DFT results

When C14H9N3O3 (space group P2_1) is calculated with r2SCAN+rVV10, the electron mass (along a) is 5.8 m_e and the electron mass (along b) is 8.9 m_e.

We ran r²SCAN on K2U3O8(TeO3)2 (space group P-1) and found that its electron mass (along b) is 14 m_e.